compound & space group & case & theory & remark & result \\
\hline
Ba6Te3SeS2 & C2/m & N on Se's site, in the growth that favours it most & r2SCAN+rVV10 with HSE06 band edges & - & formation energy at the VBM for charge state +1 1.58 eV; formation energy at the VBM for charge state 0 1.88 eV; formation energy at the VBM for charge state -1 3.19 eV \\
orthorhombic ZnSb & #61 & Sn substitutional on Sb, in the growth that favours it most & r2SCAN with HSE06 band edges & - & formation energy at the VBM for charge state 0 0.61 eV; formation energy at the VBM for charge state -1 0.62 eV \\
SnSr$_{2}$O$_{4}$ & #64 & antisite Sn on the Sr sublattice, in the growth that favours it most & r2SCAN with HSE06 band edges & further charges may be stable & formation energy at the VBM for charge state +2 -3.28 eV; formation energy at the VBM for charge state +1 -0.51 eV; formation energy at the VBM for charge state 0 1.55 eV \\
CdNaAs & #62 & Li substitutional on Cd, in the growth that favours it most & r2SCAN with HSE06 band edges & - & formation energy at the VBM for charge state 0 0.15 eV; formation energy at the VBM for charge state -1 0.17 eV \\